Relaxed structures from a DFT study of interstitial Fe at the Frank partial of vacancy type in Si (Fd-3m)

They can include metastable forms and reference structures, such as a clean host or a free molecule. Learned potentials proposed many of the starting structures, and made any amorphous part.

The defect in the dipole's cell (FeSi616, charge +1, net moment 2.5 μB), relaxed in r2SCAN:
617
Lattice="21.269 -20.057 -2.2998 19.0102 20.057 1.6686 0 0 15.3992" pbc="T T T"
Si 34.039 -6.057 -0.584
Si 34.051 -3.664 -0.605
Si 29.562 -3.168 -0.599
Si 36.282 -2.792 -0.616
Si 31.862 -7.058 -0.55
Si 22.994 -13.385 -0.36
Si 23.025 -11.033 -0.365
Si 29.714 -10.596 -0.446
Si 25.253 -10.162 -0.394
Si 25.285 -7.804 -0.395
Si 20.736 -7.302 -0.357
Si 27.472 -6.806 -0.434
Si 20.73 -4.996 -0.353
Si 27.495 -4.434 -0.416
Si 22.931 -4.22 -0.36
Si 18.605 -1.137 -0.369
Si 18.434 -17.279 -0.334
Si 20.708 -16.524 -0.345
Si 20.738 -14.174 -0.339
Si 16.173 -13.331 -0.3
Si 16.194 -10.967 -0.293
Si 18.477 -10.347 -0.329
Si 18.496 -8.028 -0.336
Si 14.021 -6.883 -0.294
Si 14.038 -4.549 -0.331
Si 16.344 -4.172 -0.345
Si 22.771 -1.94 -0.29
Si 11.76 -9.714 -0.194
Si 11.729 -7.325 -0.163
Si 24.892 -1.141 -0.203
Si 7.359 -6.049 -0.084
Si 24.714 1.117 -0.138
Si 26.934 1.518 -0.101
Si 7.392 -3.632 -0.043
Si 9.663 -2.886 -0.047
Si 2.821 -0.379 0.044
Si 7.315 0.442 0.129
Si 9.551 -0.348 0.241
Fe 29.17 1.31 0.209
Si 33.023 -0.467 1.216
Si 30.727 -3.894 1.34
Si 32.924 -2.896 1.326
Si 13.184 -1.37 1.272
Si 39.704 -0.379 1.307
Si 30.759 0.139 1.263
Si 37.455 0.394 1.287
Si 30.721 -6.325 1.376
Si 15.462 -1.14 1.432
Si 30.53 2.962 1.415
Si 32.837 3.632 1.363
Si 32.907 6.058 1.412
Si 26.369 -13.255 1.537
Si 26.396 -10.879 1.525
Si 28.577 -9.881 1.485
Si 28.613 -7.492 1.48
Si 24.132 -7.126 1.538
Si 26.332 -3.821 1.53
Si 15.434 1.126 1.529
Si 28.547 7.365 1.495
Si 28.518 9.753 1.518
Si 21.86 -17.286 1.577
Si 24.119 -16.488 1.569
Si 17.314 -14.128 1.615
Si 24.14 -14.125 1.561
Si 19.593 -13.424 1.59
Si 19.623 -11.084 1.591
Si 21.878 -10.313 1.564
Si 15.111 -10.094 1.639
Si 21.903 -7.978 1.563
Si 15.109 -7.75 1.626
Si 17.4 -7.243 1.592
Si 17.421 -4.945 1.58
Si 24.142 -4.793 1.553
Si 19.641 -4.227 1.575
Si 12.968 -3.657 1.592
Si 19.62 -1.921 1.566
Si 21.763 -1.147 1.625
Si 17.541 1.95 1.602
Si 23.942 4.203 1.65
Si 26.243 4.592 1.643
Si 26.256 6.924 1.611
Si 21.798 10.364 1.648
Si 24.079 10.988 1.614
Si 24.093 13.349 1.624
Si 12.838 -10.643 1.713
Si 26.219 -1.5 1.676
Si 21.693 1.155 1.679
Si 17.357 4.228 1.676
Si 12.774 4.419 1.737
Si 19.556 5.01 1.665
Si 19.545 7.316 1.673
Si 14.991 7.806 1.713
Si 21.783 8.045 1.652
Si 15.024 10.165 1.716
Si 17.251 11.044 1.686
Si 17.281 13.396 1.685
Si 19.536 14.189 1.663
Si 19.564 16.539 1.671
Si 21.837 17.295 1.661
Si 8.413 -6.991 1.825
Si 10.659 -6.368 1.787
Si 10.663 -3.949 1.836
Si 23.833 1.933 1.796
Si 12.802 6.797 1.754
Si 10.565 10.595 1.77
Si 3.977 -3.547 1.911
Si 6.248 -2.8 1.899
Si 27.923 0.201 1.939
Si 3.994 2.803 1.944
Si 10.692 3.146 1.932
Si 6.23 3.663 1.934
Si 6.239 6.057 1.909
Si 8.418 7.056 1.877
Si 6.198 -0.386 2.028
Si 3.96 0.41 1.98
Si 10.569 0.68 2.222
Si 29.734 -0.83 3.125
Si 12.609 -0.121 3.14
Si 36.286 -2.793 3.236
Si 36.331 -0.399 3.208
Si 34.096 0.395 3.172
Si 31.862 -7.059 3.302
Si 34.042 -6.061 3.271
Si 34.056 -3.67 3.253
Si 29.596 -3.24 3.303
Si 34.013 2.811 3.269
Si 36.287 3.564 3.261
Si 29.714 -10.597 3.405
Si 27.471 -6.811 3.419
Si 27.495 -4.442 3.439
Si 16.459 -1.903 3.377
Si 14.225 1.583 3.448
Si 29.607 4.031 3.368
Si 29.617 6.431 3.407
Si 31.868 7.026 3.352
Si 18.433 -17.279 3.512
Si 20.707 -16.524 3.504
Si 20.738 -14.175 3.51
Si 22.994 -13.386 3.489
Si 16.184 -13.324 3.549
Si 23.025 -11.035 3.485
Si 18.482 -10.341 3.521
Si 25.252 -10.165 3.456
Si 18.502 -8.021 3.513
Si 25.285 -7.808 3.457
Si 20.742 -7.294 3.491
Si 20.739 -4.986 3.495
Si 14.038 -4.548 3.519
Si 16.344 -4.172 3.504
Si 22.941 -4.207 3.484
Si 22.818 -1.923 3.533
Si 18.603 -1.138 3.479
Si 18.543 1.162 3.532
Si 25.171 7.786 3.542
Si 25.169 10.129 3.531
Si 27.444 10.679 3.463
Si 16.2 -10.961 3.556
Si 14.021 -6.882 3.556
Si 24.942 -1.106 3.58
Si 20.684 1.94 3.594
Si 27.313 3.69 3.568
Si 13.974 3.868 3.638
Si 20.649 4.246 3.585
Si 16.162 4.821 3.611
Si 22.867 4.968 3.579
Si 16.158 7.148 3.63
Si 22.884 7.267 3.573
Si 18.383 7.999 3.603
Si 18.402 10.331 3.605
Si 13.882 10.883 3.647
Si 20.655 11.103 3.578
Si 13.91 13.258 3.639
Si 20.682 13.442 3.582
Si 16.136 14.136 3.613
Si 22.958 14.147 3.557
Si 16.158 16.499 3.608
Si 18.414 17.301 3.599
Si 11.761 -9.713 3.656
Si 11.73 -7.325 3.687
Si 24.9 1.158 3.698
Si 11.666 7.491 3.691
Si 11.703 9.88 3.689
Si 7.358 -6.049 3.766
Si 7.392 -3.632 3.807
Si 9.662 -2.886 3.802
Si 27.19 1.383 3.82
Si 9.547 3.893 3.85
Si 9.559 6.324 3.801
Si 2.821 -0.378 3.893
Si 0.573 0.395 3.871
Si 7.365 2.878 3.863
Si 7.314 0.442 3.978
Si 9.55 -0.348 4.09
Si 30.765 0.339 4.983
Si 13.183 -1.37 5.122
Si 32.991 -0.445 5.073
Si 37.464 0.394 5.142
Si 30.732 -6.353 5.245
Si 30.756 -3.939 5.216
Si 32.922 -2.884 5.174
Si 39.71 -0.379 5.16
Si 30.614 2.908 5.223
Si 32.884 3.65 5.218
Si 28.576 -9.884 5.337
Si 28.614 -7.496 5.334
Si 15.462 -1.139 5.281
Si 32.919 6.073 5.259
Si 28.549 7.374 5.348
Si 21.859 -17.286 5.427
Si 24.118 -16.488 5.419
Si 24.14 -14.125 5.411
Si 19.595 -13.424 5.44
Si 26.368 -13.256 5.387
Si 19.623 -11.085 5.441
Si 26.396 -10.88 5.376
Si 21.877 -10.316 5.414
Si 21.899 -7.983 5.413
Si 17.4 -7.242 5.44
Si 24.125 -7.136 5.389
Si 17.424 -4.944 5.429
Si 24.125 -4.807 5.404
Si 19.644 -4.226 5.422
Si 26.313 -3.856 5.385
Si 12.968 -3.657 5.442
Si 19.637 -1.92 5.403
Si 15.431 1.126 5.378
Si 28.519 9.756 5.374
Si 17.318 -14.126 5.466
Si 15.111 -10.096 5.489
Si 15.11 -7.751 5.475
Si 26.096 -1.561 5.543
Si 21.786 -1.148 5.452
Si 21.726 1.153 5.511
Si 17.539 1.951 5.451
Si 17.357 4.229 5.525
Si 23.945 4.191 5.502
Si 26.244 4.581 5.485
Si 19.556 5.01 5.513
Si 26.261 6.915 5.458
Si 19.544 7.316 5.523
Si 21.782 8.045 5.501
Si 21.798 10.364 5.497
Si 17.25 11.044 5.535
Si 24.078 10.989 5.463
Si 24.093 13.349 5.474
Si 17.281 13.396 5.534
Si 19.535 14.19 5.512
Si 19.564 16.54 5.52
Si 21.837 17.296 5.51
Si 12.836 -10.646 5.562
Si 10.659 -6.368 5.637
Si 23.875 1.916 5.599
Si 12.773 4.42 5.587
Si 12.801 6.798 5.604
Si 14.99 7.807 5.562
Si 15.023 10.166 5.566
Si 10.566 10.594 5.62
Si 8.413 -6.99 5.676
Si 10.663 -3.949 5.685
Si 6.248 -2.798 5.749
Si 8.418 7.056 5.727
Si 3.976 -3.545 5.76
Si 27.711 0.149 5.841
Si 3.959 0.41 5.83
Si 3.994 2.803 5.794
Si 10.692 3.146 5.781
Si 6.229 3.662 5.785
Si 6.239 6.056 5.76
Si 6.198 -0.386 5.878
Si 10.568 0.68 6.071
Si 29.718 -0.675 6.828
Si 12.608 -0.121 6.99
Si 34.099 0.4 7.013
Si 34.043 -6.056 7.121
Si 34.056 -3.661 7.101
Si 29.594 -3.148 7.105
Si 36.287 -2.792 7.086
Si 36.331 -0.398 7.057
Si 34.03 2.816 7.126
Si 36.299 3.567 7.115
Si 31.871 -7.073 7.164
Si 16.468 -1.902 7.222
Si 29.621 3.976 7.19
Si 29.623 6.398 7.239
Si 31.868 7.021 7.2
Si 22.996 -13.384 7.34
Si 23.027 -11.032 7.335
Si 29.714 -10.598 7.257
Si 25.255 -10.159 7.306
Si 25.289 -7.799 7.307
Si 20.737 -7.299 7.342
Si 27.479 -6.796 7.269
Si 20.731 -4.992 7.346
Si 27.512 -4.417 7.285
Si 22.93 -4.215 7.336
Si 18.614 -1.138 7.319
Si 14.222 1.583 7.297
Si 27.444 10.681 7.314
Si 18.437 -17.278 7.366
Si 20.711 -16.523 7.356
Si 20.74 -14.173 7.361
Si 16.184 -13.324 7.399
Si 16.199 -10.962 7.406
Si 18.481 -10.343 7.371
Si 18.498 -8.024 7.363
Si 14.021 -6.882 7.405
Si 14.039 -4.548 7.368
Si 16.346 -4.171 7.353
Si 22.767 -1.934 7.395
Si 18.555 1.162 7.372
Si 20.699 1.938 7.425
Si 27.315 3.685 7.408
Si 20.649 4.244 7.432
Si 22.865 4.966 7.424
Si 22.885 7.265 7.42
Si 25.172 7.784 7.384
Si 25.169 10.128 7.378
Si 20.653 11.104 7.427
Si 20.681 13.443 7.432
Si 22.957 14.15 7.405
Si 18.416 17.301 7.449
Si 11.761 -9.714 7.505
Si 11.73 -7.325 7.536
Si 24.875 -1.11 7.461
Si 13.973 3.868 7.487
Si 16.161 4.821 7.459
Si 16.157 7.148 7.479
Si 11.666 7.49 7.542
Si 18.381 7.999 7.452
Si 11.704 9.879 7.54
Si 18.401 10.331 7.455
Si 13.883 10.881 7.499
Si 13.912 13.256 7.492
Si 16.137 14.135 7.464
Si 16.16 16.498 7.46
Si 7.358 -6.046 7.615
Si 24.843 1.156 7.559
Si 7.392 -3.63 7.657
Si 9.663 -2.885 7.652
Si 2.823 -0.378 7.745
Si 0.575 0.395 7.724
Si 27.121 1.392 7.71
Si 7.365 2.878 7.713
Si 9.547 3.893 7.7
Si 9.559 6.324 7.651
Si 7.314 0.442 7.829
Si 9.551 -0.348 7.941
Si 30.736 0.362 8.79
Si 32.971 -0.431 8.904
Si 30.737 -3.891 9.036
Si 32.916 -2.869 9.018
Si 13.19 -1.37 8.97
Si 39.708 -0.379 9.011
Si 37.46 0.394 8.993
Si 30.723 -6.324 9.079
Si 15.47 -1.139 9.127
Si 30.616 2.907 9.074
Si 32.886 3.653 9.068
Si 32.92 6.073 9.108
Si 26.368 -13.254 9.237
Si 26.396 -10.877 9.226
Si 28.576 -9.878 9.186
Si 28.615 -7.488 9.182
Si 24.123 -7.136 9.238
Si 26.312 -3.857 9.229
Si 15.435 1.126 9.223
Si 28.553 7.355 9.187
Si 28.521 9.745 9.218
Si 21.86 -17.286 9.279
Si 24.118 -16.487 9.27
Si 17.316 -14.127 9.316
Si 24.14 -14.124 9.262
Si 19.593 -13.424 9.29
Si 19.622 -11.086 9.291
Si 21.876 -10.316 9.264
Si 15.109 -10.098 9.339
Si 21.897 -7.984 9.263
Si 15.107 -7.753 9.325
Si 17.398 -7.244 9.291
Si 17.42 -4.946 9.279
Si 24.124 -4.808 9.252
Si 19.638 -4.228 9.273
Si 12.97 -3.657 9.291
Si 19.615 -1.922 9.26
Si 21.757 -1.147 9.315
Si 17.543 1.949 9.291
Si 23.94 4.194 9.349
Si 26.243 4.584 9.322
Si 26.26 6.918 9.301
Si 21.78 8.045 9.346
Si 21.797 10.364 9.345
Si 24.075 10.995 9.306
Si 24.092 13.354 9.32
Si 12.835 -10.647 9.412
Si 26.075 -1.566 9.396
Si 21.696 1.153 9.365
Si 17.356 4.227 9.373
Si 12.774 4.419 9.437
Si 19.553 5.009 9.359
Si 19.543 7.316 9.37
Si 14.991 7.806 9.413
Si 15.024 10.164 9.418
Si 17.251 11.044 9.386
Si 17.282 13.395 9.385
Si 19.536 14.19 9.363
Si 19.565 16.539 9.371
Si 21.838 17.296 9.362
Si 8.414 -6.99 9.522
Si 10.66 -6.367 9.486
Si 10.664 -3.948 9.534
Si 23.836 1.923 9.458
Si 12.802 6.797 9.454
Si 10.57 10.585 9.478
Si 3.977 -3.547 9.611
Si 6.248 -2.799 9.599
Si 3.993 2.803 9.644
Si 10.693 3.145 9.631
Si 6.229 3.662 9.635
Si 6.239 6.056 9.61
Si 8.418 7.054 9.578
Si 6.199 -0.386 9.729
Si 27.691 0.14 9.688
Si 3.961 0.41 9.681
Si 10.572 0.679 9.921
Si 29.714 -0.669 10.647
Si 12.614 -0.121 10.838
Si 34.049 -3.655 10.946
Si 36.282 -2.791 10.935
Si 36.315 -0.397 10.903
Si 34.075 0.4 10.858
Si 31.863 -7.056 11.002
Si 34.039 -6.051 10.967
Si 29.59 -3.139 10.95
Si 34.024 2.815 10.978
Si 36.296 3.566 10.966
Si 29.617 3.974 11.04
Si 31.867 7.02 11.049
Si 29.715 -10.596 11.104
Si 27.478 -6.791 11.118
Si 27.509 -4.41 11.132
Si 16.461 -1.903 11.077
Si 14.23 1.582 11.146
Si 29.622 6.397 11.089
Si 18.432 -17.278 11.218
Si 20.707 -16.524 11.207
Si 20.738 -14.174 11.211
Si 22.995 -13.384 11.189
Si 16.181 -13.327 11.25
Si 23.026 -11.031 11.185
Si 18.479 -10.344 11.221
Si 25.255 -10.158 11.156
Si 18.496 -8.026 11.213
Si 25.289 -7.797 11.155
Si 20.736 -7.3 11.192
Si 20.729 -4.993 11.196
Si 14.038 -4.549 11.218
Si 16.344 -4.172 11.204
Si 22.929 -4.215 11.186
Si 22.756 -1.935 11.248
Si 18.606 -1.138 11.179
Si 18.536 1.162 11.224
Si 27.308 3.7 11.246
Si 25.163 7.802 11.219
Si 25.165 10.141 11.22
Si 27.444 10.68 11.157
Si 16.196 -10.964 11.256
Si 14.021 -6.883 11.255
Si 24.863 -1.109 11.314
Si 20.675 1.941 11.276
Si 13.975 3.867 11.337
Si 20.642 4.247 11.28
Si 16.163 4.819 11.309
Si 22.857 4.97 11.27
Si 16.159 7.146 11.329
Si 22.88 7.27 11.267
Si 18.384 7.998 11.301
Si 18.402 10.33 11.305
Si 13.884 10.882 11.349
Si 20.655 11.103 11.276
Si 13.913 13.259 11.342
Si 20.682 13.442 11.282
Si 16.138 14.136 11.315
Si 22.958 14.147 11.256
Si 16.16 16.499 11.31
Si 18.416 17.301 11.3
Si 11.761 -9.714 11.354
Si 11.73 -7.325 11.386
Si 24.825 1.157 11.403
Si 11.668 7.486 11.394
Si 11.707 9.874 11.394
Si 7.359 -6.049 11.464
Si 7.393 -3.632 11.506
Si 9.663 -2.886 11.502
Si 27.099 1.41 11.531
Si 9.56 6.322 11.502
Si 2.822 -0.379 11.595
Si 0.574 0.395 11.574
Si 7.366 2.877 11.563
Si 9.548 3.892 11.55
Si 7.315 0.442 11.678
Si 9.552 -0.348 11.79
Si 30.715 0.339 12.64
Si 13.185 -1.369 12.821
Si 32.959 -0.439 12.757
Si 37.454 0.394 12.838
Si 30.722 -6.322 12.926
Si 30.731 -3.891 12.884
Si 32.912 -2.875 12.87
Si 39.703 -0.379 12.858
Si 30.606 2.901 12.931
Si 32.879 3.648 12.92
Si 28.577 -9.879 13.034
Si 28.614 -7.489 13.029
Si 15.464 -1.139 12.981
Si 32.914 6.07 12.959
Si 28.546 7.368 13.028
Si 21.86 -17.286 13.127
Si 24.119 -16.487 13.119
Si 24.14 -14.125 13.111
Si 19.591 -13.425 13.14
Si 26.368 -13.254 13.086
Si 19.621 -11.086 13.141
Si 26.396 -10.878 13.075
Si 21.876 -10.315 13.114
Si 21.898 -7.982 13.112
Si 17.397 -7.246 13.141
Si 24.125 -7.132 13.087
Si 17.419 -4.947 13.13
Si 24.126 -4.802 13.102
Si 19.639 -4.228 13.124
Si 26.315 -3.842 13.079
Si 12.969 -3.657 13.141
Si 19.621 -1.922 13.116
Si 15.434 1.126 13.078
Si 26.221 4.635 13.134
Si 26.247 6.955 13.135
Si 28.519 9.755 13.065
Si 17.313 -14.128 13.167
Si 15.107 -10.1 13.189
Si 15.106 -7.754 13.175
Si 21.766 -1.147 13.177
Si 21.677 1.155 13.211
Si 17.542 1.95 13.151
Si 17.357 4.228 13.225
Si 23.931 4.204 13.197
Si 19.555 5.01 13.212
Si 19.545 7.316 13.222
Si 21.782 8.046 13.198
Si 21.797 10.365 13.196
Si 17.252 11.043 13.236
Si 24.078 10.989 13.161
Si 24.093 13.349 13.173
Si 17.282 13.395 13.235
Si 19.537 14.189 13.213
Si 19.565 16.539 13.221
Si 21.838 17.295 13.212
Si 12.831 -10.648 13.262
Si 10.66 -6.368 13.336
Si 26.064 -1.547 13.252
Si 23.812 1.931 13.294
Si 12.775 4.417 13.287
Si 12.804 6.794 13.305
Si 14.992 7.805 13.263
Si 15.025 10.164 13.267
Si 10.566 10.595 13.321
Si 8.413 -6.991 13.373
Si 10.664 -3.949 13.385
Si 6.249 -2.8 13.449
Si 8.418 7.056 13.427
Si 3.978 -3.548 13.461
Si 27.667 0.191 13.501
Si 3.961 0.41 13.53
Si 3.994 2.803 13.494
Si 10.693 3.144 13.481
Si 6.23 3.663 13.484
Si 6.24 6.057 13.46
Si 6.199 -0.387 13.578
Si 10.569 0.679 13.771
Si 29.652 -0.723 14.46
Si 12.61 -0.121 14.69
Si 34.075 0.401 14.699
Si 36.315 -0.398 14.75
Si 34.013 2.813 14.832
Si 36.288 3.565 14.819
Si 16.46 -1.902 14.927
Si 29.597 3.998 14.881
Si 29.61 6.424 14.934
Si 31.864 7.016 14.901
Si 14.226 1.582 14.998
Si 27.444 10.679 15.009
Si 18.546 1.163 15.081
Si 20.687 1.941 15.139
Si 27.262 3.781 15.061
Si 20.646 4.247 15.134
Si 22.861 4.973 15.126
Si 22.882 7.271 15.12
Si 25.17 7.787 15.086
Si 25.168 10.13 15.079
Si 20.655 11.103 15.128
Si 20.683 13.441 15.132
Si 22.959 14.147 15.107
Si 18.414 17.301 15.149
Si 13.975 3.866 15.188
Si 16.163 4.82 15.161
Si 16.159 7.147 15.18
Si 11.667 7.49 15.241
Si 18.384 7.998 15.153
Si 11.704 9.88 15.239
Si 18.403 10.33 15.155
Si 13.883 10.883 15.196
Si 13.911 13.259 15.187
Si 16.136 14.136 15.163
Si 16.157 16.499 15.158
Si 0.573 0.394 15.421
Si 7.366 2.877 15.412
Si 9.548 3.893 15.399
Si 9.56 6.323 15.35
